amorphous Ga-Zn oxide (Ga:Zn = 5:1), O atom (bonded to 3 Ga and 1 Zn; to 3 Ga without the defect; 2.77 Å from the defect) at an O vacancy with one H 2.9 Å away (charge -1; as H on metal; the missing O was bonded to 3 Ga; the metals nearest to the vacant site are Ga at 1.5 Å, Ga at 1.6 Å, Ga at 2.1 Å, Ga at 3.1 Å and Ga at 3.5 Å) by HSE06 on r²SCAN geometries (remark: such values missed their lab check; a learned potential made the glass; metals trap two of the electrons) -> nuclear quadrupole coupling constant C_Q of ¹⁷O 4.74 MHz